Calculated properties

Q: What does HISS give for an O vacancy with added N near the interface of orthorhombic Hf0.5Zr0.5O2(100) on amorphous SiO2 (0.7 Å from interface 1, on the orthorhombic Hf0.5Zr0.5O2 side) (remark: one site in one model; a metastable level in HSE06; includes a wider rearrangement of the stack; the same calculation in HSE06 missed its lab check)?
A: The thermodynamic transition level (+3/+2) with respect to the valence band maximum of orthorhombic Hf0.5Zr0.5O2 is 3.00 eV, the thermodynamic transition level (+2/+1) with respect to the valence band maximum of orthorhombic Hf0.5Zr0.5O2 is 3.00 eV and the thermodynamic transition level (+1/0) with respect to the valence band maximum of orthorhombic Hf0.5Zr0.5O2 is 3.47 eV.

Task: estimate the r2SCAN+rVV10 result for Te-alloyed polar Pca2₁ Hf0.5Zr0.5O2 with Te on 6.25% of cation sites (cell and ions relaxed to zero stress, single Hf15Zr15Te2O64 SQS cell).
Answer: effective CN of O 3.4 and mean O bond length 2.136 Å

Q: What does ωB97M-V//ωB97X-D3(BJ) give for dissociative electron ionisation of an isolated YCl3 molecule giving neutral YCl2, Cl⁺ and 2 outgoing electrons (remark: not checked against measurements)?
A: The thermodynamic threshold energy at 0 K is 18.33 eV.

Task: estimate the r2SCAN+rVV10 result for an Ag adatom on Ru(0001) (remark: this method missed its lab check on barriers; the program warned about an electronic state).
Answer: lowest-barrier direction's hop activation energy 0.070 eV

Task: estimate the PBE0-D3(BJ) on r2SCAN+rVV10 geometries result for one H2O molecule in hydrogenated a-SiCN containing 39 atom % H (Si36N22C28H54 supercell) (energetically preferred site in one glass model, centered 2.09 Å from the nearest atom of the unperturbed network, closest approach H–N at 1.90 Å) (remark: not checked against measurements; the glass is a bond-switching model; for the intact gas, which may also react with the glass).
Answer: E(host + dissolved gas) − E(host) − E(free gas) -0.56 eV

Q: What does PBE0-D3(BJ) give for the gas-phase reaction VEt4 + NH3 → VEt3(NH2) + C2H6 (remark: not checked against measurements)?
A: The reaction enthalpy change, ΔH_rxn (298 K) is -108.2 kJ/mol and the reaction entropy at a temperature of 298 K and a pressure of 1 bar is 10 J/(mol K).

Q: What does HSE06 ΔSCF on r2SCAN geometries give for C_O–H_i in monoclinic HfO2 (P21/c) (charge -1, on the O site with 4 Hf at 2.14 to 2.25 Å, atom: O with 4 Hf at 2.12 to 2.33 Å and 1 C at 2.65 Å, 2.6 Å from the defect) (remark: such values missed their lab check)?
A: The O 1s XPS chemical shift vs. the equivalent site in the defect-free crystal is -0.48 eV and the O 1s XPS chemical shift vs. the mean of all oxygen sites in the defect-free crystal is -0.22 eV.

Q: What does r2SCAN meta-GGA give for an O atom (bonded to 1 In and 3 Zn; 3.56 Å from the defect) at an O vacancy holding one H (charge +1; as H on metal; the missing O was bonded to 1 In and 3 Zn; nearest metals In at 1.9 Å, Zn at 2.0 Å, Zn at 2.0 Å, Zn at 2.3 Å and Zn at 3.4 Å) in a-In-Zn-O (cation ratio In:Zn = 1:3) (remark: not checked against measurements; a learned potential made the glass; includes a lasting rearrangement of the glass; without the cell's charged background, about 0.2 eV higher per unit of positive charge; with the core hole its sign may differ)?
A: The initial-state O 1s core-level binding energy shift relative to the O average in the defect-free film is -0.02 eV and the initial-state O 1s core-level binding energy shift relative to the same atom in the defect-free structure is 0.18 eV.

Task: estimate the PBEsol on r2SCAN geometries result for Pd_Pt at the (111) intrinsic stacking fault in Pt (Fm-3m) (remark: not checked against measurements).
Answer: E_seg at the site nearest the fault plane, negative for binding -0.008 eV and segregation energy at the lowest-energy site near the fault (negative = bound) -0.012 eV

Task: estimate the r2SCAN meta-GGA result for Ti_Al in wurtzite AlN (P63mc) (defect charge of +1).
Answer: Ti-N bond length (3 nearest N atoms) 1.92 Å, Ti–N stretching force constant for the 3 nearest N neighbors 13.6 eV/Å², Ti–N distance (4th nearest N atom) 1.93 Å and k_stretch(Ti–N) for the 4th nearest N 11.6 eV/Å²

Task: estimate the HSE06 on r2SCAN geometries result for an H atom (neighbours Zn at 1.61 Å (which has 3 O), Zn at 1.65 Å (3 O); nearest O at 2.55 and 2.65 Å) at interstitial H (charge -1; as H on metal; nearest metals Zn at 1.6 Å, Zn at 1.6 Å, In at 2.7 Å, Zn at 3.1 Å and Zn at 3.2 Å) in amorphous phase of In-Ga-Zn-O with 1:3:6 cation stoichiometry (remark: such values missed their lab check, which had only other elements; a learned potential made the glass; usually not the lowest form at this charge; includes a lasting rearrangement of the glass).
Answer: ²H C_Q 0.077 MHz and electric-field-gradient (EFG) asymmetry η 0.37

Q: What does PBEsol on r2SCAN geometries give for vacancy-mediated nickel diffusion in RuAl (Pm-3m) (Al sublattice, paired with V_Al, rich limits at the elemental references or the onset of spontaneous vacancy formation, other compounds not considered) (remark: the same calculation in r2SCAN missed its lab check; a lower, disordered structure isn't counted; an upper bound; the vacancy wasn't relaxed in its final electronic state; diffusion in real samples may be far faster)?
A: The Q with thermal equilibrium vacancies (Ru-rich limit) is 5.71 eV and the Q with thermal equilibrium vacancies (Al-rich limit) is 6.96 eV.